Calculated properties

Formula & Case & Theory & Remark & E$_{form}$,min + E$_{mig}$ (long-range), charge +1 [eV] \\
\hline
interstitial H in amorphous In-Sn oxide (In:Sn = 9:1) & 153-atom sample no. 6, Fermi level at the conduction band minimum, against ½H2 & DFT-r2SCAN & a learned potential made the glass; the activation energy is too high, to judge by measurements on In-Ga-Zn oxides & -0.57 \\
hydrogen interstitial (H_i) in amorphous In-Si oxide with In:Si = 14:1 & model 4 (152 atoms/cell), Fermi level at E$_C$, reservoir ½H$_2$ & DFT-HSE06 & a learned potential made the glass; the activation energy is too high, to judge by measurements on In-Ga-Zn oxides & -0.25 \\
interstitial H in amorphous In-Mg oxide (In:Mg = 5:1) & 145-atom sample no. 3, Fermi level at the conduction band minimum, against ½H2 & HISS & a learned potential made the glass; the activation energy is too high, to judge by measurements on In-Ga-Zn oxides & 0.29 \\
H_i in a-In-Ga-Zn-O (In:Ga:Zn = 2:1:3) & model 1 (162 atoms/cell), Fermi level at E$_C$, reservoir ½H$_2$ & HISS & a learned potential made the glass; the activation energy is too high, to judge by measurements & 0.35 \\
interstitial H in amorphous Sn-Zn oxide (Sn:Zn = 1:2) & 154-atom sample no. 4, Fermi level at the conduction band minimum, against ½H2 & HSE06 (relaxed in HSE06) & a learned potential made the glass; the activation energy is too high, to judge by measurements on In-Ga-Zn oxides & 0.00 \\
hydrogen interstitial (H_i) in amorphous In-Hf oxide with In:Hf = 5:1 & model 3 (155 atoms/cell), Fermi level at E$_C$, reservoir ½H$_2$ & HSE06 (relaxed in HSE06) & a learned potential made the glass; the activation energy is too high, to judge by measurements on In-Ga-Zn oxides & 0.34 \\
interstitial H in amorphous Ga-Zn oxide (Ga:Zn = 1:1) & 162-atom sample no. 5, Fermi level at the conduction band minimum, against ½H2 & DFT-HSE06 & a learned potential made the glass; the activation energy is too high, to judge by measurements & 0.71 \\
H_i in a-In-Ga-Zn-O (In:Ga:Zn = 2:2:1) & model 8 (168 atoms/cell), Fermi level at E$_C$, reservoir ½H$_2$ & DD-PBE0 & a learned potential made the glass; the activation energy is too high, to judge by measurements & 0.58 \\
H_i in a-In-Ga-Zn-O (In:Ga:Zn = 5:1:3) & model 2 (168 atoms/cell), Fermi level at E$_C$, reservoir ½H$_2$ & DFT-HSE06 & a learned potential made the glass; the activation energy is too high, to judge by measurements & -0.10 \\
H_i in a-In-Ga-Zn-O (In:Ga:Zn = 1:2:1) & model 3 (171 atoms/cell), Fermi level at E$_C$, reservoir ½H$_2$ & HSE06 (relaxed in HSE06) & a learned potential made the glass; the activation energy is too high, to judge by measurements & 0.51 \\
interstitial H in non-crystalline InGaZnO$_4$ & model 8 (168 atoms/cell), Fermi level at E$_C$, reservoir ½H$_2$ & DFT-r2SCAN & a learned potential made the glass; the activation energy is too high, to judge by measurements; corrected for the glass's own relaxation & 0.03 \\